the gas-phase reaction Al(nBu)Cl2 → AlCl2 + nBu
functional: r2SCAN-D4//PBE0-D3(BJ)
remark: not checked against measurements
bond dissociation energy at 298 K (as an enthalpy): 307.0 kJ mol⁻¹

rhombohedral Sb$_2$Te$_3$, B interstitial (B$_{i}$)
functional: DD-RSH-CAM
remark: an unsure finite-size correction; a charge may not be stable; a lower state may be missing; spin-orbit coupling matters here, and is left out; this method missed its lab check
ε(3+/1+) − E$_v$: 0.01 eV
E$_c$ − ε(3+/1+): 0.27 eV